DFT results

orthorhombic In₂SnMoO₈ (Cmmm) was studied in PET-MAD-S 1.6 (machine-learned potential), where its B0 equals 182 GPa.